Simulation summary

Task: estimate the DD-PBE0 on HSE06 geometries result for Ti on Ga's site in β-Ga2O3 (C2/m) (charge 0, spin 1/2, on the Ga site with 6 O at a mean 2.00 Å, about Cs symmetry, nucleus: Ga with 4 O at 1.83 to 1.86 Å, 3.45 Å from the atom with the most spin, mean of 2 alike) (remark: rough, as it's sensitive to the k-mesh; the isotropic part lacks core polarization).
Answer: ⁶⁹Ga isotropic hyperfine coupling 8.51 MHz and Ga-69 dipolar hyperfine constant A_dip (A∥ = A_iso + 2A_dip) 0.59 MHz

Q: What does PBE0-D3(BJ)//ωB97X-D3(BJ) give for the gas-phase ion-pair formation e⁻ + PCl2(hmds) → PCl(hmds)⁺ + Cl⁻ + e⁻ (hmds: bis(trimethylsilyl)amido) (remark: not checked against measurements)?
A: The thermochemical onset at 0 K is 6.29 eV.

Task: estimate the r²SCAN+rVV10 result for a slab of Pca2_1 Hf0.5Zr0.5O2(001) in contact on both sides with the Si face of short-circuited CoSi2(001) electrodes (8 cation planes thick, ordered alloy, fluorite-type CoSi2 strained to fit the film, abrupt single-domain model, polarization counted from cubic fluorite, with 1 O added for each outermost cation at its top interface, polarized away from the top interface, at the interface that the polarization points toward) (remark: not checked against measurements; the electrode is strained by up to 5.1%).
Answer: number of contacts per unit area between film Zr and electrode Si atoms 15.1 per nm², closest Zr(film)···Si(electrode) contact 2.82 Å and average Zr(film)–Si(electrode) contact distance 2.93 Å

Q: What does rev-vdW-DF2 give for adsorbed Al(C2H5)I splitting into adsorbed AlI and C2H5 on θ-CuAl2(101) (Al/Cu-terminated)?
A: The stretched Al-C bond length in the TS geometry (bond breaking) is 2.45 Å, the TS imaginary mode frequency with a frozen slab (absolute value) is 86 cm⁻¹, the net adsorbate charge at the transition state from Bader analysis is -0.31 e and the zero-point energy correction to the forward activation energy is -0.03 eV.

Q: What does rev-vdW-DF2 give for solid Rh(C8H13O3)3 (C8H13O3 has SMILES CC([O-])=CC(=O)OC(C)(C)C) (molecular crystal, space group P21/c, Z = 4 in the primitive cell, hypothetical structure based on the Fe analogue)?
A: The density ρ is 1.456 g/cc and the length of the crystallographic unique axis is 16.078 Å.

Task: estimate the DFT (r2SCAN) result for a Zn atom (neighbours O at 2.03 and 2.11 Å; H at 1.58 Å; nearest metal Zn at 2.48 Å; 1.58 Å from the defect) at an O vacancy with one H 2.6 Å away (charge -1; as H on metal; the missing O was bonded to 1 Ga and 3 Zn; the metals nearest to the vacant site are Ga at 1.5 Å, Zn at 1.7 Å, Zn at 1.8 Å, Zn at 3.0 Å and Ga at 3.3 Å) in amorphous oxide with a metal composition of In:Ga:Zn = 1:3:2 (remark: not checked against measurements; a learned potential made the glass; metals trap two of the electrons, and in HSE06 such forms are almost never as stable as charge +1; without the cell's charged background, about 0.2 eV higher per unit of positive charge; with the core hole its sign may differ).
Answer: initial-state Zn 1s core-level binding energy shift relative to the Zn average in the defect-free film 1.22 eV and initial-state Zn 1s core-level binding energy shift relative to the same atom in the defect-free structure 0.56 eV

Q: What does rev-vdW-DF2 give for the band of the symmetric C-H stretch of CH3 bonded to C (one mode per cell) at the reacting site after the step Ru(EtCp)2 → C14H17Ru* + H* (Ru(EtCp)2 dissociates at a C-H bond of an ethyl's CH3) on bare Ir(111) (1.0 nm² cell) (remark: such values missed their lab check in r2SCAN+rVV10; the product may have lower forms)?
A: The harmonic vibrational frequency is 2918 cm⁻¹.

Task: estimate the rev-vdW-DF2 result for the band of the symmetric Cu-O stretch of O bonded to two Cu and Mo (one mode per cell) at the reacting site after the step MoO2Cl2 → MoO2Cl* + Cl* on clean Cu(110) (A_cell = 1.1 nm²) (remark: such values missed their lab check in r2SCAN+rVV10; the product may have lower forms).
Answer: harmonic vibrational frequency 294 cm⁻¹

Task: estimate the harmonic transition-state theory on optB88-vdW//rev-vdW-DF2 result for the reaction SiH2I2* → SiH2I* + I* on Si-terminated tetragonal WSi2(112) precovered with 6.4 Br per nm² (1.24 nm² cell) (remark: the same calculation in rev-vdW-DF2 missed its lab check on clean surfaces' barriers; the surface itself rearranges; the layer rearranges into a higher form than its reference, and a lower one may exist; the layer has a lower arrangement that the search missed).
Answer: log10 k_b (s⁻¹ per site, unit coverages) at 300 °C -1.3

Q: What does r²SCAN molecular dynamics give for the tungsten recoil atom in tungsten(IV) selenide (2H, 6-fold Se-coordinated PKA, 150 atoms, T = 0 K, r2SCAN+rVV10 lattice constants, PKA direction [-1 0.52 0.48 0.11] at 36° to a bond, impact parameter 0.9 Å on the W atom 3.2 Å ahead) (remark: not checked against measurements)?
A: The total formation energy of the relaxed defects left by a recoil of 51.4 eV is 6.86 eV.

Task: estimate the RPBE on rescaled r²SCAN geometries result for Cl(i) diffusion in pentatitanium trisilicide (P6_3/mcm) (remark: not checked against measurements).
Answer: migration energy E_m along [001] excluding zero-point energy 2.62 eV and migration energy E_m along [001] including r2SCAN ZPE 2.61 eV

Q: What does rev-vdW-DF2 give for the reaction CH3CH2OH* → CH2CH2OH* + H* on Ru(0001) precovered with 0.6 p-cymene per nm² (1.59 nm² cell, cymene: p-cymene) (remark: this method missed its lab check on clean surfaces' barriers; any barrier to entering the layer is left out)?
A: The transition-state energy referenced to the vapor-phase reactant is -0.07 eV.

Task: estimate the DFT-PBEsol result for cobalt metal (P6_3/mmc) ((10-10) equi-biaxial tensile straining with free Poisson relaxation perpendicular to the plane).
Answer: M_biaxial (small-strain limit) 451 GPa

Task: estimate the r²SCAN ΔSCF result for a W atom (bonded to 1 O at 2.02 Å and 10 W at 2.67 to 3.21 Å; bonded to the added O; 4.4 Å into the electrode from the electrode's other outer plane) at interstitial O (3.6 Å into the electrode from the electrode's outer plane) in a stack of W(110)/amorphous SiO2/W(110) with an excess of 1.8 O atoms nm⁻² (remark: atoms' shifts narrowly missed their lab check; one small model of the interface; the stack has a lower, rebuilt form).
Answer: W 4f7/2 BE (vs. E_F, calibrated to one measured line) 31.30 eV and W 4f BE shift vs. the mean BE inside the defect-free electrode 0.20 eV

Task: estimate the rev-vdW-DF2 result for the band of the Ga-O stretch of OH bonded to Ga (3 modes per cell) at the reacting site after the step O-H* + SiMe3(NMe2) → O-SiMe3* + HNMe2 on (OH + H)/GaAs(110) at full coverage (one OH atop each surface Ga, one H atop each surface As) (A_cell = 1.4 nm²) (remark: the product may have lower forms).
Answer: mean harmonic wavenumber weighted by IR intensity 589 cm⁻¹

Task: estimate the DD-r²SCAN result for a Mn(Zr) center in monoclinic zirconium(IV) oxide (P2_1/c) (total spin moment of 3 μB in the 0 charge state and 4 μB in the -1 charge state) (remark: from an extrapolated curve; such barriers missed their lab check, and real ones can be far lower).
Answer: E_b,n (classical, CC diagram, q = 0 before capture) 1.19 eV